Simulation summary

r2SCAN with the gap of HSE06, with independent particles predicts that Y7ScO12 [C2/c] has a film k at 193 nm of 0.23 and a film RI at 193 nm of 2.59. r2SCAN+rVV10 predicts that P2S3 [P2/c, No. 13] has a net magnetic moment μ of 0.0 μ_B/atom. r2SCAN predicts that CsTlBa2V2O8 [P2_1, No. 4] has a G-modulus of 24 GPa and a modulus of elasticity of 61 GPa. r2SCAN+rVV10 gives Th2BiTe [P4/mmm, No. 123] a net magnetic moment μ of 0.0 μ_B/atom. r2SCAN predicts that triclinic Mg2B2O5 has a calculated minimum vertical gap between the valence and conduction bands of 6.14 eV. r2SCAN gives Sc3Ni2AuSiSb2 [P3m1, No. 156] a cell volume per atom of 19 Å³/atom. PBEsol predicts that ScMnCo4Sn2 [I4_1/amd, No. 141] has a cell volume per atom of 14 Å³/atom. r2SCAN gives ZrTiNb2O6N2 [P-1, No. 2] a low-frequency dielectric constant of 31. r2SCAN gives YNb3O6 [R32] a net magnetic moment μ of 0.0 μ_B/atom. r2SCAN gives Ba2SrC6F5 [P3m1, No. 156] a smallest principal plasma frequency ħω_p of 0.09 eV, an Ep,mid/Ep,max of the three principal plasma energies of 1, a solar-weighted absorptance of a planar surface of 54 %, a visible light transmission (VLT) at 10 nm film thickness of 97 %, a Q_LSP (−ε′/ε″) at 633 nm of 0.00 and a reflectance R at λ = 633 nm of 56 %. r2SCAN predicts that Ni2InAs [Pmmn, No. 59] (spin-orbit: if heavy) has an electrical resistivity due to phonon scattering at 300 K in the direction of highest conductivity (r²SCAN plus any spin-orbit coupling correction) of 10.07 uOhm cm, a r2SCAN electrical resistivity anisotropy ratio (max/min, including any SOC correction) of 2.60, a phonon-limited resistivity at 77 K from the Ziman formula (r2SCAN, including any spin-orbit correction) of 3.05 uOhm cm, a (1/ρ)(dρ/dT) of the phonon-limited resistivity at 300 K in r2SCAN with any SOC correction of 0.353 % per K, an electron transport relaxation time τtr at 300 K (Drude model, r2SCAN, incl. any SOC correction) of 9.8 fs and an unscreened plasma frequency (r2SCAN, spin-orbit corrected where applicable) of 5.50 eV. r2SCAN predicts that CsFe4Te4 [Imm2, No. 44] has a cell volume per atom of 32 Å³/atom. r2SCAN gives Na4Ga3Ti3O12Cl [P-43n, No. 218] a heat of formation of -2.5 eV/atom. r2SCAN gives BaCu2O4 [Cmmm, No. 65] a net magnetic moment μ of 0.0 μ_B/atom. r2SCAN+rVV10 predicts that the (211) surface plane of ZrSnS [P4/nmm, No. 129] has an E_surf of 0.6 J m⁻². r2SCAN predicts that the (012) surface of CuSeF [P-1] has a vacuum work function of 5.4 eV. HSE06 gives ZnInGaAsPS [Cm, No. 8] a calculated minimum vertical gap between the valence and conduction bands of 1.55 eV. r2SCAN+rVV10 gives antifluorite Cu2Te a theoretical density of 7.51 g/cm^3 and a cohesive energy per atom of 3.48 eV/atom. Experiment gives Cu2Te (phase not stated) a density of 7.27 g/cm³ and a cohesive energy of 3.18 eV per atom (heats of formation). a device simulation on DFT inputs gives PtSiS3 [C2/m, No. 12] (wavelength: 355, thickness: 2000, diameter: 50, bias: 3, gap: HSE06, bands: semilocal, electron mobility: 300) (remark: with an input set by hand) an electron mobility (μe) in the PD of 300.0 cm² V⁻¹ s⁻¹. PBEsol gives the (111) surface plane of L12 LuGa3 an E_surf of 1.0 J m⁻². r2SCAN predicts that VMnFe5Co [C2/m] has a heat of formation of -0.1 eV/atom. the Boltzmann equation for a metal (r2SCAN, scaled by Ziman's formula, with PBEsol's spin-orbit correction) gives In5Te6 [C2/m, No. 12] a phonon-limited resistivity at 77 K from the Ziman formula (r2SCAN, including any spin-orbit correction) of 8.38 uOhm cm. PBEsol predicts that ZnAlBO4 [Pnma] has a cell volume per atom of 9 Å³/atom. r2SCAN predicts that Nb4MoGaAl2 [Fmmm] has a net magnetic moment μ of 0.0 μ_B/atom. r2SCAN+U predicts that Bi2MnTiO6 [P21] has a calculated band gap of 2.3 eV. r2SCAN, from the optical spectrum predicts that Ca3LaIr [Pm-3m, No. 221] has an intraband plasma frequency of 2.33 eV. r2SCAN predicts that YAlGe [P6_3/mmc, No. 194] has a bulk elastic modulus of 81 GPa. Boltzmann equation in r2SCAN predicts that KMgAlAs2 [P2_1/c, No. 14] has an off-diagonal fraction κOD/κL at 300 K (BTE, r2SCAN) of 4.91 %, a κph anisotropy (most conductive over least conductive direction) at T = 300 K in r2SCAN of 2.9, a lattice thermal conductivity along the least conductive direction at 300 K (r2SCAN) of 1.90 W/m-K, a r2SCAN average phonon linewidth-to-frequency ratio at 300 K of 1.1 % and a r2SCAN BTE lattice thermal conductivity at 300 K, averaged over x, y and z of 4.16 W/m-K. r2SCAN predicts that Sr5La19Bi3S29 [P1, No. 1] has a bulk elastic modulus of 63 GPa. r2SCAN+rVV10 predicts that the (102) surface plane of chalcopyrite MgSnP2 has an E_surf of 0.9 J m⁻². r2SCAN+rVV10 gives Na4Li2CaPdSc2O8 [P-1, No. 2] a net magnetic moment μ of 0.0 μ_B/atom. Boltzmann equation in r2SCAN+rVV10 predicts that Tl2PdAs4Se8 [P-1] (temperature: 300) has a direction-averaged lattice thermal conductivity κL at 300 K from dispersion-corrected r2SCAN of 0.38 W/m-K, a 300 K lattice thermal conductivity (LTC) in the lowest-κ direction from r2SCAN Boltzmann transport calculations of 0.24 W/m-K, a κL,max/κL,min at 300 K (r2SCAN, BTE) of 2.31, a r2SCAN BTE mode-averaged phonon linewidth normalized by frequency at 300 K of 4.57 % and an off-diagonal fraction κOD/κL at 300 K (BTE, r2SCAN) of 32.07 %.